At the DFT (LDA) level, Mg3Cd5O8 (Pm) (remark: doubtful: the gap is so narrow that the bands may be inverted) shows a hole effective mass (harmonic mean over directions) of 0.432 m₀.
At the DFT (PBEsol) level, an isolated sheet of HfS2 (biaxial in-plane strain ε = +1.5%) shows a hole effective mass (harmonic mean over directions) of 0.245 m₀, an E_strained − E_unstrained of 4.161 meV atom⁻¹ and an average in-plane stress σ2D (+ tensile, − compressive) of 1.399 N/m.